Calculated properties

HSE06 hybrid DFT run on sphalerite (zinc(II) sulfide), Na_Zn, μ_i = μ_i(pure element) for every species (remark: not checked against measurements) finished: ΔH_f (E_F = E_VBM + E_g/2) = 0.70 eV, defect charge state q (E_F at midgap) = -1 e, formation energy (charge 0, Fermi level at VBM) = 2.03 eV, formation energy (charge -1, Fermi level at VBM) = 2.39 eV
r2SCAN meta-GGA run on amorphous InGaZnO_x (In/Ga/Zn molar ratio 2/1/3), Ga atom (bonded to 4 O; to 5 O without the defect; 2.39 Å from the defect) at an O vacancy holding one H (charge -1; as H on metal; the missing O was bonded to 2 In, 1 Ga and 1 Zn; nearest metals In at 1.8 Å, In at 2.2 Å, Ga at 2.4 Å, Zn at 2.8 Å and Zn at 3.4 Å) (remark: such values missed their lab check; a learned potential made the glass; it may ionize in a larger cell; metals trap two of the electrons, and in HSE06 such forms are almost never as stable as charge +1; includes a lasting rearrangement of the glass) finished: ⁷¹Ga quadrupole coupling constant (C_Q) = 24.4 MHz, quadrupolar asymmetry parameter η_Q = 0.48
transition-state theory with Eckart tunneling on PBE0-D3(BJ)//ωB97X-D3(BJ) run on gas-phase ligand exchange between Ir(CH3)3F3 and Al(CH3)3 to form Ir(CH3)4F2 and Al(CH3)2F (remark: not checked against measurements; part of the path wasn't followed, so the barrier may be higher; overstated, as the saddle lies below the reactants; the pair may be trapped as a complex; strong spin-orbit coupling is left out) finished: log10 rate constant (cm3 molecule-1 s-1, 100 °C, high-P limit) = -9.5, log10 rate constant (cm3 molecule-1 s-1, 200 °C, high-P limit) = -9.8, log10 rate constant (cm3 molecule-1 s-1, 300 °C, high-P limit) = -10.5, log10 rate constant (cm3 molecule-1 s-1, 400 °C, high-P limit) = -11.3
RPBE ΔSCF on r²SCAN+rVV10 geometries run on bare W(110) surface, F atom (bonded to 3 W of the surface; one of 2 alike) of reacted SF4 (split into S (on W) and 4 × F (on W)), surface coverage 0.88 nm⁻² (remark: not checked against measurements; other products may be lower) finished: ΔE_B(F 1s) + Φ(adsorbate-free surface), relative to the average over 4 F bonded to S in gaseous SF4 = -4.13 eV
r²SCAN ΔSCF on r²SCAN+rVV10 geometries run on amorphous SiO2 with 2.1 OSiMe3 and 2.1 OH per nm², C atom (in C5H8O2; bonded to H and 2 C) of reacted acetylacetone (enol) (turned into C6H11O2 (with CH3 from the slab, on Si)), coverage 0.69 per nm² (remark: its lab check passed, but had no case like this; one small patch, and a learned potential made the glass; the surface is metastable, as it has a lower form; other products may be lower) finished: E_B(C 1s) (adsorbate-free surface E_vac = 0, calibrated to one experimental line) = 288.72 eV
DD-PBE0 on HSE06 geometries run on baddeleyite-type hafnium dioxide, C_O–Sc_Hf pair, charge +2, spin 1/2, on the O site with 3 Hf at a mean 2.08 Å, about C1 symmetry, nucleus: O with 1 C at 1.42 Å and 3 Hf at 2.20 to 2.56 Å, 1.42 Å from the atom with the most spin finished: isotropic ¹⁷O HFCC = -8.39 MHz, ¹⁷O anisotropic HFCC A_aniso (A∥ = A_iso + 2A_aniso) = -13.7 MHz, ¹⁷O quadrupole coupling constant = -7.77 MHz, N↑ − N↓ in the atom's Voronoi cell = 0.085 electrons
RPBE on rescaled r²SCAN geometries run on TaN (Fm-3m), free-standing 1.91 nm thick (111) film, 15 atomic layers, both faces Ta-terminated (remark: not checked against measurements) finished: energy ΔE above the bulk crystal at T = 0 K with Ta metal as the reservoir for atoms in excess of stoichiometry = 0.158 eV/atom, excess energy normalised by nominal surface area (T = 0 K, extra atoms referred to tantalum metal) = 2.23 J/m2
LAK with a full core hole on r²SCAN geometries run on amorphous Ga-Zn oxide (Ga:Zn = 1:1), O atom (neighbours Ga at 1.92 Å (which has 4 O), Ga at 1.92 Å (4 O), Zn at 2.04 Å (5 O), Zn at 2.08 Å (4 O)), defect-free, quenched sample 3, 1 eV broadening, energy scale calibrated to ZnO's measured peak (remark: such values missed their lab check; a learned potential made the glass) finished: O K-edge onset energy (σ = 0.25 Mb) = 533.16 eV, center of mass of the O K-edge XAS spectrum between 528 and 548 eV = 538.56 eV, E_peak (O K-edge XAS, peak 1 of 2) = 534.8 eV, O K-edge NEXAFS peak energy (2nd peak out of 2) = 537.6 eV
optB88-vdW//rev-vdW-DF2 run on SiH2CH3 adsorbed on (112)-oriented, Si-terminated tetragonal WSi2 after predeposition of 14.5 Si atoms per nm², in-plane cell area 1.24 nm² (remark: the same calculation in rev-vdW-DF2 missed its lab check on clean surfaces; the search may have missed a lower arrangement of the layer) finished: formation energy taking CH4(g), SiH4(g) and H2(g) as reference states = -0.77 eV
r2SCAN meta-GGA run on indium(III) phosphide (F-43m), H_i at the 30° P-core Shockley partial, Burgers vector 1/6⟨112⟩, line along ⟨110⟩, glide plane (111), core structure: glide set, with its core atoms paired along the line, one defect per 16.7 Å of line finished: distance between H and its closest neighboring atom at the core, charge -1 = 1.42 Å, Loewdin partial charge of the hydrogen atom at the dislocation core, for overall defect charge -1 = 0.04 e, distance of the lowest-energy site from the dislocation core centre, charge state -1 = 0.8 Å, Voronoi excess volume, before segregation, of its most favourable core site at charge -1 = 0.7 %
r²SCAN with semicore states run on amorphous indium-zinc oxide (2:1 In:Zn), In atom (bonded to 5 O at 2.06 to 2.24 Å), defect-free quenched configuration #3 (remark: such values missed their lab check, which had only other elements; a learned potential made the glass; the sign means little, as η is near 1) finished: C_Q (e²qQ/h) of ¹¹⁵In = -96 MHz
a mean-field microkinetic model on r²SCAN+rVV10//rev-vdW-DF2 (worse than guessing on published processes) run on cobalt thermal ALD on the Co(0001) surface by alternating CoH(PF3)4 and CH3CH(CH3)OH pulses, doses: 10 Pa for 2 s then 100 Pa for 10 s, with 5 s purges (remark: this model missed its lab check; saturation is unsure, as dense layers rebuild the surface; unlimited, CVD-like growth from an endless supply of gas, with solid C favoured; not yet steady) finished: net per-cycle Co growth at 400 °C = 0.77 atoms/nm²